Q: What does r2SCAN+rVV10 give for RuO4 adsorbed on amorphous Al2O3 slab terminated by 7.2 F per nm² (simulation cell cross-section 1.11 nm²) (remark: one patch of a glass that a learned potential made; the slab has a lower form)?
A: The nearest-neighbour distance from the molecule's O to surface Al is 1.98 angstrom and the Bader net charge of the adsorbate is -0.02 e.